Computed values

Li2Be4Al2B3 (I4/mmm) by PBEsol => magnetic moment 0.00 μB per atom
Li4Ti11B6O12 (No. 11) by r2SCAN => magnetic moment 0.00 μB per atom
ThH2Br2 (R-3m) by optB86b-vdW => magnetic moment 0.00 μB per atom
YAlAc2O6 (No. 225) by r2SCAN => magnetic moment 0.00 μB per atom